[r2SCAN+rVV10] α-cristobalite SiO2(101) slab with 4.9 single Si–OH groups per square nanometer of surface, reaction O-AlMe(OiPr)* + N2O → O-Al(OMe)(OiPr)* + N2 (oxidant's insertion; following O-H* + AlMe2(OiPr) → O-AlMe(OiPr)* + CH4; the grafted Al is bonded to one O and one OH of the surface), cell area 1.63 nm²: highest occupied orbital energy E_HOMO of the unreacted slab (vacuum level at zero) = -6.75 eV, lowest unoccupied energy level of the starting slab with respect to vacuum = -1.47 eV, outward dipole change Δμ per cell (TS − initial surface) = 0.12 e Å, q_Hirshfeld(reacting Al) at the TS = 0.46 e
[r2SCAN-D4//ωB97X-D3(BJ)] gas-phase abstraction from YCl3 by SiCl3 to form YCl2 and SiCl4 (remark: the same calculation in ωB97M-V missed its lab check on transition metals' reaction enthalpies): ΔH of reaction at 298 K = 69.7 kJ/mol
[PBEsol ΔSCF on r2SCAN+rVV10 geometries] clean (0001) surface of ruthenium, surface Ru atom (bonded to H and 9 Ru, and to C of the adsorbate; level with the adsorbate-free surface's top heavy atom) beside intact adsorbed CpH, surface coverage 0.99 nm⁻² (remark: its lab check passed, but had no case like this): Ru 3d5/2 binding energy (referenced to the Fermi level, calibrated to one measured line) = 279.75 eV, Ru 3d5/2 CLS relative to the substrate component = -0.25 eV
[RPBE on r2SCAN geometries] NbN (space group P-6m2), Ir migration by the vacancy mechanism, on N's site, paired with a vacancy of N (remark: not checked against measurements): E_b(solute–vacancy), with E_b > 0 for attraction = 1.08 eV
[DFT-r2SCAN] cubic Co (space group Fm-3m, #225), tensile axis ∥ [100], all other σ_ij = 0 (remark: past the first instability in PBEsol): true stress in tension at 23.1% strain = 30.5 GPa, true stress in tension at 23.8% strain = 30.9 GPa, true stress in tension at 25% strain = 31.9 GPa, true stress in tension at 27.5% strain = 33.9 GPa, true stress in tension at 30% strain = 35.3 GPa, true stress in tension at 32.5% strain = 36.2 GPa
[r2SCAN+rVV10] HfF4 (100) surface, ligand transfer F* + HCOOH → HCOO* + HF, which hands HCOO to a top Hf atom (originally bonded to 6 F), 1.52 nm² supercell (remark: not checked against measurements): energy of adsorption before the reaction step (negative if bound) = -1.72 eV, reaction energy before product desorption, relative to the separated reactants = -1.19 eV, reaction energy from the separated reactants to the separated products, in the surface's lowest form found = -0.53 eV
[DFT-HSE06] ZrSiO4 (space group I41/amd), interstitial Fe, in the lowest form on its migration path (remark: not checked against measurements): Ω_rel for q = +3 with E_F at the valence-band maximum = 12.4 Å^3, V_rel (q = +3, E_F = CBM) = 25.6 Å^3
[r2SCAN+rVV10] AP-stacked bilayer GeI2 with the top layer moved along the long cell diagonal by 1/6 of its length, starting from AbC CbA stacking, sites lettered from the bottom, anions in capitals, AbC AcB is at 1/3 (remark: not checked against measurements): relative energy ΔE (reference: AbC AcB stacking) = 46.02 meV per unit cell, interlayer spacing d (between the facing atomic planes) = 3.848 Å, electrostatic potential offset between vacuum plateaus (top minus bottom) = 1.9 mV
[DD-PBE0 on HSE06 geometries] bixbyite In2O3 (space group Ia-3, #206), zinc replacing indium next to nitrogen replacing oxygen (ZnIn–NO), charge -1, spin 1/2, on the In site with 6 O at a mean 2.19 Å, about C1 symmetry, nucleus: O with 4 In at 2.17 to 2.20 Å, 2.8 Å from the atom with the most spin: ¹⁷O isotropic hyperfine coupling constant = -10.9 MHz, anisotropic ¹⁷O hyperfine coupling constant b (A∥ = a + 2b) = -5.04 MHz, eQV_zz/h at the ¹⁷O nucleus = 1.08 MHz, spin-up minus spin-down electron count in the atom's Voronoi cell = 0.028 electrons
[PBEsol on r2SCAN geometries] hexagonal AlTi2C (space group P6_3/mmc, #194), calcium diffusion via vacancies, Al-site substitutional–vacancy pair, vacancy also on the Al site (remark: the same calculation in r2SCAN missed its lab check; a structure wasn't relaxed in its final electronic state): activation energy for diffusion with a frozen-in vacancy concentration = 0.80 eV
[r2SCAN+rVV10] a shorted capacitor of tetragonal (P4mm) PbTiO3 (001) on SrO-ended SrRuO3(001) and under Ir(001), 17 cation planes thick, ending in TiO2, cubic perovskite SrRuO3 and fcc Ir strained to fit the film, abrupt single-domain model, polarized away from the top interface, planes counted from the interface that the polarization points away from (remark: not checked against measurements): layer-projected DOS at the Fermi energy, cation layer 13 = 0.30 per eV per cation, layer-projected DOS at the Fermi energy, cation layer 14 = 0.0046 per eV per cation, layer-projected DOS at the Fermi energy, cation layer 15 = 0.50 per eV per cation, layer-projected DOS at the Fermi energy, cation layer 16 = 0.0056 per eV per cation, layer-projected DOS at the Fermi energy, cation layer 17 = 0.36 per eV per cation
[HSE06 on r2SCAN geometries] cubic GaSb (space group F-43m, #216), interstitial H at the core of the 90° Shockley partial dislocation with Ga core atoms, Burgers vector 1/6⟨112⟩, line along ⟨110⟩, glide plane (111), core structure: glide set, with the double-period reconstruction, one defect per 17.3 Å of line (remark: the same calculation in r2SCAN missed its lab check in Si; includes the potential of a charged line, which depends on the cell; an electronic state is unsure): defect–dislocation binding energy at E_F = E_V + 0.1 eV, positive for attraction = 1.31 eV, defect–dislocation binding energy at E_F = E_V + 0.68 eV, positive for attraction = 0.93 eV
[r2SCAN on HSE06 geometries] monoclinic ZrO2 (space group P2_1/c, #14), interstitial fluorine next to niobium replacing zirconium (F_i–Nb_Zr), charge -2, spin 1, about C1 symmetry, nucleus: O with 3 Zr at 2.14 to 2.22 Å and 1 Nb at 2.22 Å, 2.22 Å from the atom with the most spin: eQV_zz/h at the ¹⁷O nucleus = -0.70 MHz, spin-up minus spin-down electron count in the atom's Voronoi cell = 0.058 electrons
[r2SCAN+rVV10] layered hexagonal ZnO co-doped with 4.17 cat% Na and 4.17 cat% B, held flat, zero stress, one Zn44Na2B2O48 special quasirandom structure (SQS) (remark: not checked against measurements): a = 3.377 Å, lattice parameter c = 4.525 Å
[DFT-r2SCAN] a-InZnO (In:Zn = 2:1), Zn atom (bonded to 4 O at 1.98 to 2.02 Å), quenched structure 6, no defects (remark: such values missed their lab check; a learned potential made the glass): C_Q(⁶⁷Zn) = 20.9 MHz, quadrupole asymmetry parameter η = 0.09
[RPBE on r2SCAN geometries] substitutional zinc on an tungsten site in a-WSi2, averaged over sites (remark: not checked against measurements; a learned potential made the glass; sites were chosen for an easy hop of the host's atom): barrier to jump into a neighbouring W vacancy = 0.59 eV
[ωB97M-V/SMD//B3LYP-D4] cleavage of the Si–O bond by aqueous F⁻ in the Si(OSiH3)F2-OSiH3 cluster model of SiO2, 2 extra explicit H2O, [etchant] = 1 M, associative pathway (remark: this method missed its lab check): electronic energy of the pre-reaction complex with respect to the separated reactants = -31.4 kJ/mol, electronic energy of intermediate 1 (adduct) referenced to the infinitely separated reactants = -96.2 kJ/mol, ΔE‡_elec (separated reactants → TS2, Si–O bond formation) = -71.8 kJ/mol, INT2 (adduct) electronic energy relative to infinitely separated reactants = -82.4 kJ/mol, electronic energy of TS3 (2 H transfers) relative to the separated reactants = -35.0 kJ/mol, ΔE(IM3, adduct) relative to separated reactants = -59.6 kJ/mol
[CCSD(T)//ωB97X-D3(BJ)] gas-phase dissociative electron attachment e⁻ + CrO2H(OiPr) → CrO2H + OiPr⁻ (remark: not checked against measurements; some of this molecule's thresholds have a large triples correction): thermodynamic threshold (T = 0 K) = 2.38 eV
[DFT-r2SCAN] zinc-blende SiGe (space group F-43m, #216), missing silicon atom next to boron replacing silicon (VSi–BSi), chemically ordered alloy, total spin moment of 0 μ_B in the +1 charge state and 1 μ_B in the 0 charge state (remark: the same atoms are lower as another defect; one charge would lose its carrier to a band): configuration coordinate displacement ΔQ for the +1/0 transition = 1.99 amu^½ Å, maximum atomic displacement between charge states +1 and 0 = 0.13 Å
[PBEsol ΔSCF on HSE06 geometries] Si3N4/GaN structure with polar interfaces, Si atom (bonded to 3 N at 1.77 to 1.85 Å; 0.0 Å from the defect's centre; 5.2 Å into the amorphous Si3N4 from the interface at the N face (000-1) of GaN) at a Si dangling bond (backed by three N) (charge -1; 5.2 Å into the amorphous Si3N4 from the interface at the N face (000-1) of GaN) in a stack (remark: atoms' shifts narrowly missed their lab check; one small model of the interface; the frozen core made Si's shifts 12% too large in test molecules): Si 2p chemical shift from the average binding energy in the bulk-like region of the amorphous Si3N4 in the absence of the defect = -2.28 eV, initial-state (IS) core-level shift ΔE_IS of Si 2p, with the mean binding energy inside the defect-free amorphous Si3N4 taken as zero = -1.96 eV, final-state shift ΔE_FS(Si 2p) vs. the mean line inside a-Si3N4 without the defect = -0.32 eV
[r2SCAN on HSE06 geometries] 4H-SiC, germanium replacing silicon next to aluminum replacing silicon (GeSi–AlSi), 4H polytype, charge 0, spin 1/2, on the hexagonal site of Si and the hexagonal site of Si, about C1 symmetry, nucleus: Al with 4 C at 1.96 to 2.01 Å, part of the defect, 2.01 Å from the atom with the most spin (remark: probably depends on the cell's size; the isotropic part lacks core polarization): isotropic hyperfine parameter a for ²⁷Al = -15.2 MHz, b(²⁷Al) = (A_∥ − A_iso)/2 = 5.01 MHz
[HISS] substitutional N on the O site near the interface of Al2O3 on GaN(0001), 1.8 Å into amorphous Al2O3 from interface 2 (N face, (000-1), of GaN), site bonded to 3 Al (remark: one site in one model; a metastable level in HSE06; the same calculation in HSE06 missed its lab check): (+1/0) charge transition level above the VBM of GaN = 0.83 eV
[HSE06+rVV10 on r2SCAN+rVV10 geometries] single Sc atom on freestanding pristine monolayer GaSe (remark: the same calculation in r2SCAN+rVV10 missed its lab check; may not be converged): energy of the transition state for crossing the sheet, with the free atom as zero = -1.58 eV
[r2SCAN+rVV10] isolated aluminum adatom on the (111) surface of gold subjected to 1.5% tensile biaxial strain (remark: the adatom is metastable, as it's lower once it enters or rearranges the surface): energy change upon incorporation by exchange with a surface atom = -0.424 eV
[LC-ωPBE-D3(BJ)/SMD//B3LYP-D4] NH3-facilitated splitting of the Si–N linkage of Si(NHSiH3)(NH2)2-NHSiH3 (a molecular model of silicon nitride) by water in aqueous media, 3 extra explicit H2O, [etchant] = 1 M, associative pathway (remark: this method missed its lab check): Gibbs free energy change from the separated reactants to the product complex at 25 °C = -26.5 kJ/mol
[DD-r2SCAN] diamond-cubic Ge (space group Fd-3m), S on Ge's site next to Sn on Ge's site, net spin 1 μB at charge +1 and 0 μB at charge 0 (remark: it has rearranged away from the named sites; one vibration describes it poorly; such barriers missed their lab check, and real ones can be far lower): classical hole capture barrier at charge 0 from the configuration coordinate diagram = 0.03 eV
[r2SCAN-D4//ωB97X-D3(BJ)] reaction SiH3N(CH3)2 + H2O2 → SiH2(N(CH3)2)(OOH) + H2 in the gas phase (remark: the same calculation in ωB97M-V missed its lab check on activation energies): 298 K activation enthalpy for the singlet channel measured from the separated-reactant asymptote = 105.2 kJ/mol
[HSE06 at r2SCAN's lattice] InP, missing phosphorus atom next to carbon replacing phosphorus (VP–CP), charge 0, C1 symmetry, local vibrational mode: the highest of 3, mainly a stretch of In-C: harmonic frequency calculated in the 64-atom host supercell with one k-point = 582 cm^-1
[DFT-r2SCAN] bixbyite Sc2O3, bromine replacing oxygen (BrO): Bader charge of the Br atom in charge state +5 = 1.12 e, Bader charge of the Br atom in charge state +2 = -0.46 e, Bader charge of the Br atom in charge state +1 = -0.65 e, Bader charge of the Br atom in charge state 0 = -0.66 e, Bader charge of the Br atom in charge state -1 = -0.67 e
[DFT-r2SCAN] non-crystalline In–Ga–Zn oxide with [In]:[Ga]:[Zn] = 2:1:3, O atom (bonded to 2 In and 2 Zn; 3.26 Å from the defect) at an O vacancy (charge 0; the missing O was bonded to 3 In and 1 Zn; nearest metals Zn at 1.9 Å, In at 1.9 Å, In at 2.1 Å, In at 2.3 Å and Ga at 3.3 Å) (remark: not checked against measurements; a learned potential made the glass; with the core hole its sign may differ): initial-state contribution to the O 1s binding energy shift from the average over O atoms in the defect-free film = 0.01 eV, O 1s binding energy shift in the initial-state approximation, relative to the same atom without the defect = 0.01 eV
[harmonic transition-state theory on rev-vdW-DF2] reaction Rh(MeCp)(chd)* → Rh(MeCp)* + chd* on Rh(211) precovered with 7.9 O per nm², 1.78 nm² cell, chd: 1,3-cyclohexadiene (remark: this method missed its lab check on clean surfaces' barriers; the barrier may be too high, as the path starts above the reactants' lowest state; the surface itself rearranges; the layer rearranges into a higher form than its reference, and a lower one may exist; may be too fast, as any rise to the separated fragments isn't counted): common logarithm of the reaction probability per surface collision from the gas phase at 300 °C, layer blocking not included = -4.5
[harmonic transition-state theory on RPBE//rev-vdW-DF2] H elimination from adsorbed SiH2Cl2 to adsorbed SiHCl2 on Si-terminated CoSi2(111) carrying 4.0 Cp/nm², supercell area of 1.49 nm² (remark: the layer has a lower arrangement that the search missed; the layer rearranges into a higher form than its reference, and a lower one may exist): common logarithm of the reaction probability per surface collision from the gas phase at 300 °C, layer blocking not included = -22.4